We ran HSE06 hybrid DFT on MgTiGa<sub>2</sub> (P4/mmm, No. 123) and found that its elastic constant C13 is 55.34 GPa, its elastic constant C33 is 186.2 GPa, its elastic constant C44 is 66.23 GPa, its Poisson's ratio (Hill average) is 0.204, its longitudinal speed of sound in a polycrystal is 5.853 km/s and its transverse speed of sound in a polycrystal is 3.567 km/s.
We ran LAK on TiGe3O8 (C222) (remark: doubtful: it includes the strain energy of another functional's geometry) and found that its energy of mixing from TiO2 and GeO2 in the I41/amd structure is 14.01 meV/atom.
We ran PET-MAD-S 1.6 (machine-learned potential) on KBrCl<sub>2</sub> (P6<sub>3</sub>/mmc, No. 194) (remark: without LO-TO splitting) and found that its highest zone-center phonon frequency is 275 cm-1.
We ran rVV10 on MgFePt2 (P4/mmm) and found that its lowest optical phonon at the zone centre (negative if imaginary) is 76.65 cm⁻¹.
When Mo<sub>3</sub>WIr<sub>2</sub>Cu<sub>2</sub> (C222, No. 21) is calculated with RPA@r2SCAN, the energy of mixing from W2IrCu and Mo2IrCu in the I4/mmm structure is -3.290 meV/atom.
When LaLu<sub>3</sub>N<sub>2</sub>Se<sub>2</sub>F<sub>2</sub> (Cm, No. 8) ((010) plane strained biaxially by +1%) is calculated with DFT (PBEsol), the volume is 18.7 Å³/atom.
When HfAgZn2 (Fm-3m) is calculated with DFT-LDA, the volume is 15.2 Å³/atom.
When VSe (P6<sub>3</sub>/mmc, No. 194) (ε_[0001] = +1%, uniaxial) is calculated with r2SCAN meta-GGA (remark: not the ground state), the mean transverse strain is -0.266 %.